DFT-PBEsol gives the band of the bend of OH bonded to Si (mixed with the Si-O stretch of OH bonded to Si; motion of the slab's own bonds; the lower in wavenumber of 2 such; one mode per cell) at the reacting site before the step O-SiMe3* + Sn(NMe2)4 → O-Sn(NMe2)3* + SiMe3(NMe2) (earlier: SiMe3(NMe2) binds at O-H and loses NMe2 as HNMe2) on Q³ α-cristobalite SiO$_{2}$(101) surface (4.9 SiOH nm⁻²) (cell area 1.6 nm²) (remark: such values missed their lab check in r2SCAN+rVV10) a ν̃_harm of 874 1/cm.